{"compound": "Re2Se3Te", "space_group": "P3m1", "system": "on the lattice of W2Se3Te", "method": "WC", "magnetization M [Bohr magnetons per atom]": 0.0}
{"compound": "Sn2HfBa3S9", "space_group": "Cmmm", "system": "on the lattice of Pb3HfSn2S9", "method": "r2SCAN", "calculated E_gap [eV]": 0.0}
{"compound": "HgCd2S3", "space_group": "I-4m2", "method": "SevenNet-0 (machine-learned potential)", "volume [Å3/atom]": 27}
{"compound": "Ta3W2", "space_group": "Fmmm", "system": "on the lattice of W2Mo3", "method": "PET-OMAD-S (machine-learned potential)", "remark": "without LO-TO splitting", "highest phonon wavenumber at q = 0 (without LO–TO splitting) [cm-1]": 219}